First-principles data

We ran DFT (PBEsol) on O8Ti3V in C2/m and found that its lattice constant a is 9.152 Å, its lattice constant b is 5.823 Å, its lattice constant c is 4.576 Å, its density is 4.393 g/cm³, its mean distance to the nearest neighbour is 1.921 Å and its β of the conventional cell is 90.28 °. When S10Sn4V in C2/m is calculated with PBE+D3(BJ), the lattice constant a is 21.98 Å, the lattice constant b is 3.593 Å, the lattice constant c is 8.554 Å, the density is 4.349 g/cm³, the β of the conventional cell is 106.9 ° and the mean spacing of the layers is 5.705 Å.